Calculated properties

compound & case & theory & remark & ¹⁷O NMR quadrupolar coupling parameter C_Q [MHz] & EFG asymmetry parameter η \\
\hline
amorphous InGaZnO$_{4}$ (a-InGaZnO$_{4}$) & O atom (bonded to 1 In, 1 Ga and 2 Zn; 3.39 Å from the defect) at an O vacancy (charge +2; the missing O was bonded to 2 Ga and 1 Zn; nearest metals Ga at 2.3 Å, Zn at 2.6 Å, Ga at 3.0 Å, Ga at 3.4 Å and Zn at 3.4 Å) & DFT-r2SCAN & such values missed their lab check; a learned potential made the glass & 2.10 & 0.55 \\